DFT results

We ran r2SCAN+rVV10 on vacancy-compensated Sc-doped Pca2₁ HfO₂, Sc on 6.25% of cation sites and vacancies on 1.56% of O sites ((111) layer biaxially strained by +1%, one Hf₃₀Sc₂O₆₃ quasirandom cell, no configurational averaging) and found that its effective coordination number of Sc is 6.1.